Computed values

PbSi2N4 (space group Pm) / PET-MAD-S 1.6 (machine-learned potential) / formation energy from the elements -0.3 eV per atom
In3GaSe4 (space group Cm, monoclinic), nanosheet, 1 layer / PBE+D3(BJ) / formation energy from the elements -0.4 eV per atom
Na3LiO2 (space group Pn-3m, cubic) / MACE-MPA-0 (machine-learned potential) / formation energy from the elements -1.4 eV per atom
SnS (space group Pnma, orthorhombic) / LDA (remark: doubtful: it includes the strain energy of another functional's geometry) / formation energy from the elements -0.6 eV per atom [experiment: formation enthalpy -100 kJ/mol (298 K)]
anhydrite (CaSO4) (space group Cmcm) / SevenNet-l3i5 (machine-learned potential) / formation energy from the elements -2.2 eV per atom [experiment: formation enthalpy -1434.5 kJ/mol (anhydrite, 298 K)]
CoC2N2S2 (space group C2/m) / PET-OMat-S (machine-learned potential) (remark: doubtful: it includes the strain energy of another functional's geometry) / formation energy from the elements 0.1 eV per atom [experiment: formation enthalpy 101 kJ/mol (298 K)]
Ga5Sb2P2As (space group P1) / rSCAN (remark: doubtful: it includes the strain energy of another functional's geometry) / formation energy from the elements -0.4 eV per atom
Bi2Sb2Se3TeS2 (space group Pm, monoclinic) / PBEsol+D3 (remark: doubtful: it includes the strain energy of another functional's geometry) / formation energy from the elements -0.3 eV per atom
wurtzite ZnSe (space group P63mc, hexagonal) / PET-OMat-S (machine-learned potential) / formation energy from the elements -0.7 eV per atom [experiment: ZnSe (F-43m): formation enthalpy -163.18 kJ/mol]
Na2TaNbO6 (space group R3, rhombohedral) / PBE (remark: doubtful: it includes the strain energy of another functional's geometry) / formation energy from the elements -2.6 eV per atom
SiSSe (space group Pc, monoclinic) / PBEsol (remark: doubtful: it includes the strain energy of another functional's geometry) / formation energy from the elements -0.5 eV per atom
Ge2SSe (space group Pmc21), sheet, 1 layer / rev-vdW-DF2 / formation energy from the elements -0.2 eV per atom
ScZn2 (space group I41/amd, tetragonal) / PET-OMat-S (machine-learned potential) / formation energy from the elements -0.3 eV per atom
SnSi7C6Ge2 (space group Pm, monoclinic) / PBEsol / formation energy from the elements 0.2 eV per atom
CdSnPAs (space group R3m, rhombohedral) / PBE (remark: doubtful: it includes the strain energy of another functional's geometry) / formation energy from the elements 0.0 eV per atom
Ti3C2F (space group P-4m2) / r2SCAN / formation energy from the elements -1.0 eV per atom
LiZnPTe4 (space group I-4, tetragonal) / optB86b-vdW (remark: doubtful: it includes the strain energy of another functional's geometry) / formation energy from the elements -0.2 eV per atom
ZnCdSSe (space group Pm, monoclinic) / PBEsol (remark: doubtful: it includes the strain energy of another functional's geometry) / formation energy from the elements -0.6 eV per atom
HfSiC2 (space group P3m1) / PET-OMat-S (machine-learned potential) / formation energy from the elements -0.1 eV per atom
AuAlO2 (space group R-3m) / PBEsol / formation energy from the elements -2.0 eV per atom
Mg2Si2As3P (space group C2, monoclinic) / PBEsol / formation energy from the elements -0.3 eV per atom
α-TiNI (space group Pmmn, orthorhombic) / LDA (remark: doubtful: it includes the strain energy of another functional's geometry) / formation energy from the elements -1.6 eV per atom
Mg6AlSn (space group P-6m2) / PET-MAD-S 1.6 (machine-learned potential) / formation energy from the elements -0.1 eV per atom
Hf4CN3 (space group Pm-3m, cubic) / optB86b-vdW / formation energy from the elements -1.8 eV per atom
Mo3Co3SnGeSi2 (space group Pm) / r2SCAN / formation energy from the elements 0.0 eV per atom
K4ZnCd3O6 (space group P1, triclinic) / PBEsol / formation energy from the elements -1.2 eV per atom
Ta2AsP (space group Imm2, orthorhombic) / r2SCAN (remark: doubtful: it includes the strain energy of another functional's geometry) / formation energy from the elements -0.8 eV per atom
HfGe2 (space group Cmcm, orthorhombic) / r2SCAN+rVV10 (remark: doubtful: it includes the strain energy of another functional's geometry) / formation energy from the elements -0.5 eV per atom
W3S5Te (space group Cm) / PBEsol (remark: doubtful: it includes the strain energy of another functional's geometry) / formation energy from the elements -0.7 eV per atom
IrNiSi2 (space group Pmm2) / PBEsol / formation energy from the elements -0.6 eV per atom
NaAgSc2TeSe3 (space group Pmmm, orthorhombic) / PBEsol / formation energy from the elements -1.1 eV per atom
HfZrS4 (space group C2/m, monoclinic), nanosheet, 1 layer / PET-OMAD-S+D3(BJ) (machine-learned potential) / formation energy from the elements -1.6 eV per atom